## FrCuNiF6 in Imma
HSE06 results
computed band gap: 0.90 eV

## AgSb5 in Cmmm
r2SCAN+rVV10 results
unscreened Drude plasma energy: 7.72 eV
lowest bare plasma energy over all polarisations: 7.42 eV
energy of the lowest-lying plasmon: 15.09 eV
plasmonic figure of merit −ε′/ε″ at 633 nm: 1.2
total solar absorptance of an opaque surface: 17 %
visible transmittance T_vis at a film thickness of 10 nm: 14 %

## BiZnVO5 in P21/c
r2SCAN results
number of 6s electrons per bismuth atom in filled states: 1.7
DOS-weighted average of E − E_VBM over occupied Bi 6s states: -7.84 eV
number of 6p electrons per bismuth atom in filled states: 1.3
DOS-weighted average of E − E_VBM over occupied Bi 6p states: -3.27 eV
number of 3d electrons per zinc atom in filled states: 9.9
DOS-weighted average of E − E_VBM over occupied Zn 3d states: -4.10 eV

## CsRbAgBi in P21/m
HSE06 results
computed band gap: 1.44 eV

## KAgBaCl4 in P21/m
r2SCAN+rVV10 results
principal component of the electric field gradient at the potassium site: 0.84 ×10²¹ V/m²
asymmetry parameter of the electric field gradient at K: 0.38
magnitude of the K quadrupole coupling constant: 1.23 MHz
highest-frequency K NQR line: 0.627 MHz
principal component of the electric field gradient at the silver site: -5.96 ×10²¹ V/m²
asymmetry parameter of the electric field gradient at Ag: 0.35

## MgCrSi2O6 in P21/c
r2SCAN+U results
average Mg Bader charge: 1.77 e
average Cr Bader charge: 1.52 e
average Si Bader charge: 3.32 e
average O Bader charge: -1.66 e

## PtTiSe4 in P2/m
HSE06 results
computed band gap: 0.46 eV

## RbSO4F in P-1
r2SCAN shifted to the HSE06 gap results
index of refraction at 34° to the a-axis for a wavelength of 589 nm: 1.51
principal refractive index at 589 nm (18° from b): 1.51
principal refractive index at 589 nm (axis inclined 58° to c): 1.68

## Sr2CdPuO6 in P21/c
r2SCAN results
closest Pu–O contact distance: 2.05 Å
closest Cd–O contact distance: 2.28 Å
closest Sr–O contact distance: 2.49 Å

## NaIn2UI6 in R3
r2SCAN+U results
effective DOS Nv (T = 300 K): 2.5e+20 cm^-3
spacing between the uppermost valence band and the next one of like spin: 0.01 eV
magnitude of the VBM offset between spin channels: 0.71 eV

## Y3Ni4In7 in C2/m
r2SCAN results
number of 4d electrons per yttrium atom in filled states: 2.1
Y 4d-band center vs. EF (occupied states): -2.19 eV
number of 3d electrons per nickel atom in filled states: 8.9
Ni 3d-band center vs. EF (occupied states): -1.61 eV
number of 5s electrons per indium atom in filled states: 1.1
In 5s-band center vs. EF (occupied states): -5.99 eV

## NpBr4F in I4/m
r2SCAN+rVV10 results
magnitude of ms(Np) with SOC: 1.98 μ_B
total spin moment (SOC included): 1.88 μB per formula unit

## KNaCeCl6 in P-31c
r2SCAN+rVV10 results
conduction-band density-of-states effective mass: 43 mₑ
effective conduction band density of states (300 K): 7e+21 cm^-3
splitting between the lowest and second-lowest conduction bands: 0.00 eV
hole effective mass mh*: 17 mₑ
m*_DOS,h: 23 mₑ
effective DOS Nv (T = 300 K): 2.8e+21 cm^-3

## YSc2Pt3 in P4/mmm
r2SCAN results
total DOS at the Fermi energy calculated with SOC: 0.60 per eV per atom
cohesive energy with SOC: 5.85 eV/atom

## Ni8Ru in I4/mmm
r2SCAN results
Ni–Ni nearest-neighbor distance: 2.46 Å
closest Ni–Ru contact distance: 2.51 Å

## orthorhombic Ag8SiS6
r2SCAN shifted to the HSE06 gap results
index of refraction for a-polarized light (589 nm): 3.03
refractive index nb at 589 nm: 3.02
index of refraction along c at a wavelength of 589 nm: 2.99

## EuMo2Ge2N in P4/mmm
r2SCAN results
principal component of the electric field gradient at the nitrogen site: 2.96 ×10²¹ V/m²
asymmetry parameter of the electric field gradient at N: 0.00
magnitude of the N quadrupole coupling constant: 1.46 MHz
highest-frequency N NQR line: 1.10 MHz

## Hf2Pd2InSb in I-42d
r2SCAN results
first-order pressure coefficient of the electronic gap: 5.6 meV/GPa
computed V(dE_g/dV): -0.74 eV
computed direct-gap volume deformation potential aV: -0.74 eV
bulk modulus (K): 131 GPa

## LaCu4Al6 in P-6m2
r2SCAN results
5d-projected local density of states at the Fermi level per eV per lanthanum atom: 0.36
4f-projected local density of states at the Fermi level per eV per lanthanum atom: 0.14
3d-projected local density of states at the Fermi level per eV per copper atom: 0.064
3p-projected local density of states at the Fermi level per eV per aluminum atom: 0.20

## C3H6N4O in P21/c
r2SCAN+rVV10 results
principal component of the electric field gradient at the oxygen site: -16.0 ×10²¹ V/m²
asymmetry parameter of the electric field gradient at O: 0.99
magnitude of the O quadrupole coupling constant: 9.88 MHz
highest-frequency O NQR line: 2.62 MHz

## BaTb2NiO5 in Immm
r2SCAN+U shifted to the HSE06 gap results
index of refraction for a-polarized light (589 nm): 2.06
refractive index nb at 589 nm: 2.05
index of refraction along c at a wavelength of 589 nm: 2.09

## Nd3NiGa10 in Pmmm
r2SCAN results
Ga–Ga nearest-neighbor distance: 2.41 Å
closest Ni–Ga contact distance: 2.48 Å
closest Nd–Ga contact distance: 3.16 Å

## Ni3RhSi2 in Pmc21
r2SCAN results
C11: 336 GPa
C12: 171 GPa
C13: 193 GPa
C22: 363 GPa
C23: 179 GPa
C33: 260 GPa

## LaNi5P2 in Immm
r2SCAN results
C44: 18.9 GPa
C55: 67.6 GPa
C66: 63.4 GPa